Computed values

amorphous SiO2 with 1.4 free OH per nm², one impact of a neutral 25 eV H atom, incident along the normal, on a line that passes 0.34 Å from O 0.6 Å below the top and 1.46 Å from Si 1.2 Å below the top, slab at 0 K, at the moment of the greatest force on the projectile by r2SCAN+rVV10 on r2SCAN geometries (remark: not checked against measurements; one trajectory, not a mean; a learned potential made the glass) → system potential energy measured from that of the unperturbed target and the free projectile 15.04 eV
clean (100) surface of silicon with buckled dimers in a p(2×2) arrangement, one impact of a neutral 25 eV H atom, normal incidence, impact parameter 1.79 Å to a topmost Si and 0.84 Å to a second Si 1.4 Å below the top, T = 0 K, at maximum force on the projectile by r2SCAN+rVV10 on r2SCAN geometries (remark: not checked against measurements; the pseudopotentials make the closest collision's repulsion too low; one trajectory, not a mean) → system potential energy measured from that of the unperturbed target and the free projectile 20.58 eV